| Compound | Space group | System | Functional | E_vac − EF [eV] | measured |
|---|---|---|---|---|---|
| Sc5Se6(10-1) slab | No. 12 | - | r2SCAN+rVV10 | 3.39 | - |
| hcp Mg(10-11) slab | No. 194 | - | DFT (r2SCAN) | 3.82 | Mg (P63/mmc): work function 3.61 eV (contact potential difference) |
| In4AsSe3(101) slab | No. 139 | - | r2SCAN+rVV10 | 4.19 | - |
| Y2MgGa2(201) slab | No. 127 | - | DFT (PBEsol) | 3.76 | - |
| Th2SI2(0001) slab | No. 166 | - | r2SCAN+rVV10 | 3.39 | - |
| Zr2Se3(001) slab | No. 12 | - | r2SCAN+rVV10 | 3.39 | - |
| Sr2Ga(012) slab | No. 62 | - | r2SCAN+rVV10 | 2.61 | - |
| Li3Pd4Sb(103) slab | No. 139 | - | DFT (r2SCAN) | 3.60 | - |
| Ca3Cu4Si4(121) slab | No. 71 | - | DFT (r2SCAN) | 3.69 | - |
| antiperovskite Mn3InN(111) slab | No. 221 | - | DFT (r2SCAN) | 4.52 | - |
| Zr2PtSi2(112) slab | No. 71 | - | DFT (r2SCAN) | 4.27 | - |
| HfNi4P2(201) slab | No. 136 | NM calculation | DFT (r2SCAN) | 4.54 | - |
| MoOs3(20-21) slab | No. 194 | - | DFT (r2SCAN) | 5.04 | - |
| Pr3GaTe2(103) slab | No. 70 | - | r2SCAN+rVV10 | 3.52 | - |
| TaNiB2(210) slab | No. 62 | NM calculation | DFT (r2SCAN) | 4.69 | - |
| orthorhombic LaTiO3(121) slab | No. 62 | - | DFT (r2SCAN) | 2.86 | - |
| B11 TiCu(110) slab | - | - | DFT (r2SCAN) | 4.46 | - |
| CaNbO3 | Pnma | (100) surface | DFT (PBEsol) | 2.93 | - |
| Ca5B3N6(100) slab | No. 229 | - | r2SCAN+rVV10 | 3.22 | - |
| YPd2In | P63/mmc | (10-12) surface | DFT (r2SCAN) | 3.72 | - |
| V5Ge3 | P63/mcm | (0001) surface | DFT (r2SCAN) | 3.67 | - |
| NaMg4Ga(101) slab | No. 51 | - | DFT (r2SCAN) | 3.25 | - |
| Ho3Ga4(112) slab | No. 71 | - | r2SCAN+rVV10 | 3.97 | - |
| Bi2IrO6(110) slab | No. 136 | - | DFT (r2SCAN) | 5.72 | - |
| maslovite (BiPtTe) | - | (110) surface | r2SCAN+rVV10 | 4.83 | - |
| FeB-type MnB | Pnma | (110) surface | DFT (r2SCAN) | 4.50 | - |
| Hf4O(131) slab | No. 64 | - | DFT (r2SCAN) | 3.59 | - |
| YRh5 | P6/mmm | (11-21) surface | DFT (r2SCAN) | 4.51 | - |
| Hf3Sn(112) slab | No. 139 | - | DFT (r2SCAN) | 4.13 | - |
| Y12Ni6Pb(411) slab | No. 204 | - | DFT (r2SCAN) | 3.00 | - |
| Sc4SbTe3(100) slab | No. 139 | - | r2SCAN+rVV10 | 3.27 | - |
| Fe3Si | P4/mmm | (102) surface | DFT (r2SCAN) | 4.69 | - |